compound, symmetry, case, theory, result
Rb2CaZnBr6, Fm-3m, -, PBE, shear modulus (Hill average) 10.03 GPa; Young's modulus (Hill average) 26.35 GPa; elastic constant C11 37.67 GPa; elastic constant C12 16.39 GPa; elastic constant C44 9.65 GPa; highest zone-centre vibration of the computed cell 190.5 cm⁻¹
NbTa₂N₃(010) slab, "Amm2, No. 38", 7.3 Å slab, PBEsol, surface energy 3.37 J/m2